Simulation summary

compound, space group, system, method, EA [eV]
MgZnSe2, P3m1, "(11-20) surface, 6.2 Å film", PW91, 3.60